Ti3Ta2Nb2 (space group C2/m) by r²SCAN -> L* (CIELAB colour) 74, color coordinate a* 5, yellowness (b*) -1, C* (CIELAB color) 5
MnAlTe4 (space group P2/m) by r2SCAN+rVV10 -> maximum local spin magnetic moment μ_spin within a sphere 3.48 μB
Ti4CrGa3 (space group I4/mmm) by r²SCAN -> electric field gradient V_zz at Ti -2.96 ×10²¹ V/m², titanium electric field gradient (EFG) asymmetry parameter 0.55, unsigned quadrupole coupling constant (QCC) of Ti 17.7 MHz, highest-frequency Ti NQR line 3.67 MHz, electric field gradient V_zz at Cr 0.84 ×10²¹ V/m², chromium electric field gradient (EFG) asymmetry parameter 0.00
Pt7InSn2Bi2 (space group I4/mmm) by r²SCAN -> average Bader charge of Pt -0.61 e, average Bader charge of In 1.14 e, average Bader charge of Sn 0.88 e, average Bader charge of Bi 0.69 e